When the B–Ti complex (B_{Mg}–Ti_{Mg}) in rock-salt magnesia (charge -1, spin 1, about Cs symmetry, nucleus: O with 5 Mg at 1.98 to 2.06 Å, 4.7 Å from the atom with the most spin) is calculated with HSE, the ¹⁷O isotropic hyperfine coupling constant is -3.36 MHz, the anisotropic ¹⁷O hyperfine coupling constant b (A∥ = a + 2b) is -0.57 MHz, the eQV_zz/h at the ¹⁷O nucleus is 1.52 MHz, the EFG asymmetry (V_xx − V_yy)/V_zz is 0.05, the N↑ − N↓ in the atom's Voronoi cell is 0.009 electrons and the local s-channel spin population (PAW-sphere projection) is 0.001 electrons.
When the Si–Zn complex (Si_{Al}–Zn_{Al}) in α-aluminum oxide (space group R-3c) (charge +1, spin 1/2, about C1 symmetry, nucleus: O with 3 Al at 1.84 to 1.95 Å and 1 Zn at 1.92 Å, 2.7 Å from the atom with the most spin) is calculated with DD-PBE0 on HSE06 geometries, the ¹⁷O isotropic hyperfine coupling constant is -26.8 MHz, the anisotropic ¹⁷O hyperfine coupling constant b (A∥ = a + 2b) is -28.3 MHz, the eQV_zz/h at the ¹⁷O nucleus is -4.28 MHz and the N↑ − N↓ in the atom's Voronoi cell is 0.163 electrons.